According to DFT-r2SCAN, the (02-21) facet of trigonal K2BaHfW2O9 (space group P3m1) has a surface energy of 1.24 J/m2. According to DFT-r2SCAN, the (0001) facet of trigonal Sc2HfPb2N2 (space group P-3m1) has a surface energy of 0.20 J/m2. According to DFT-r2SCAN, the (10-2) facet of triclinic Ru4SnGe2Si (space group P1) has a surface energy of 1.71 J/m2. At the DFT-r2SCAN level, the (01-12) facet of rhombohedral HgZr(BO3)2 (space group R-3) shows a surface energy of 0.56 J/m2.